Calculated properties

According to r2SCAN meta-GGA, BaPt3Zn2P2 (P-3m1) has a weight loss as zinc in the first decomposition step of 3.6 %.
According to r2SCAN meta-GGA, TlAgZn2O4 (R-3m) has a weight loss as zinc in the first decomposition step of 6.4 %.